Computed values

Calculations on ZnMnIn₂O₆ (#146) with r²SCAN+U yield a Mn atomic magnetic moment μ(Mn) of 2.68 μB. Calculations on FeRhPd₂ (#59) with r²SCAN yield a Fe atomic magnetic moment μ(Fe) of 3.45 μB, a Rh atomic magnetic moment μ(Rh) of 1.07 μB and a Pd atomic magnetic moment μ(Pd) of 0.43 μB. Calculations on Ag₃Ni₂RhO₆ (#12) with r²SCAN+U yield a Ni atomic magnetic moment μ(Ni) of 1.53 μB and a Rh atomic magnetic moment μ(Rh) of -0.52 μB. With r²SCAN, we obtain for TiTaCo (Fmmm) a Ti atomic magnetic moment μ(Ti) of 0.24 μB, a Ta atomic magnetic moment μ(Ta) of -0.07 μB and a Co atomic magnetic moment μ(Co) of -0.04 μB. Calculations on Ba3CrSb2O9 (P-3m1) with r²SCAN+U yield a Cr atomic magnetic moment μ(Cr) of 2.71 μB and a Sb atomic magnetic moment μ(Sb) of 0.03 μB. Calculations on ZrCoIrSn (#216) with r²SCAN yield a Co atomic magnetic moment μ(Co) of 1.74 μB and an Ir atomic magnetic moment μ(Ir) of 0.27 μB. Calculations on Tl₂RhNp₃O₁₂ (#1) with r²SCAN+U yield a Rh atomic magnetic moment μ(Rh) of 0.49 μB. Calculations on C₇H₁₄CuN₄S₂ (#4) with r²SCAN+rVV10 yield a Cu atomic magnetic moment μ(Cu) of 0.62 μB. With r²SCAN, we obtain for TaMoPt2 (I4/mmm) a Mo atomic magnetic moment μ(Mo) of 0.31 μB and a Pt atomic magnetic moment μ(Pt) of 0.03 μB. Calculations on NiMn₃Cm₄O₁₂ (#2) with r²SCAN+U yield a Ni atomic magnetic moment μ(Ni) of -1.65 μB. With r²SCAN, we obtain for LaNi₃Pt₂ (#65) a La atomic magnetic moment μ(La) of -0.07 μB and a Pt atomic magnetic moment μ(Pt) of 0.16 μB. With r²SCAN, we obtain for FeCoAs₄ (#10) a Fe atomic magnetic moment μ(Fe) of -0.81 μB and a Co atomic magnetic moment μ(Co) of 0.73 μB. With r²SCAN, we obtain for Sr₂Ca₆RhAg (#225) a Sr atomic magnetic moment μ(Sr) of 0.10 μB and a Rh atomic magnetic moment μ(Rh) of 0.15 μB. Calculations on FrZnAmSe3 (Cmcm) with r²SCAN+rVV10 yield an Am atomic magnetic moment μ(Am) of 6.00 μB. Calculations on RbKCuF₄ (#63) with r²SCAN yield a Cu atomic magnetic moment μ(Cu) of 0.77 μB. With r²SCAN, we obtain for Mn₃TiSe₆ (#146) a Ti atomic magnetic moment μ(Ti) of 0.51 μB. With r²SCAN+U+rVV10, we obtain for Cu₂AuBr₈ (#12) a Cu atomic magnetic moment μ(Cu) of 0.27 μB. Calculations on ZrNi₄Rh (#216) with r²SCAN yield a Zr atomic magnetic moment μ(Zr) of -0.15 μB, a Ni atomic magnetic moment μ(Ni) of 0.49 μB and a Rh atomic magnetic moment μ(Rh) of 0.50 μB. With r²SCAN+U+rVV10, we obtain for Na₃MoBr₈ (#21) a Mo atomic magnetic moment μ(Mo) of 1.57 μB. Calculations on NiRh₅Pt₆ (#71) with r²SCAN yield a Ni atomic magnetic moment μ(Ni) of 1.09 μB. Calculations on LaPuH₂I₄ (#187) with r²SCAN+rVV10 yield a Pu atomic magnetic moment μ(Pu) of 4.46 μB. Calculations on Sc₄CuAuC₂ (#187) with r²SCAN yield a Cu atomic magnetic moment μ(Cu) of 0.04 μB. Calculations on EuAg (#62) with r²SCAN yield a Eu atomic magnetic moment μ(Eu) of 6.93 μB. Calculations on Ni₅Ir (#38) with r²SCAN yield an Ir atomic magnetic moment μ(Ir) of 0.73 μB.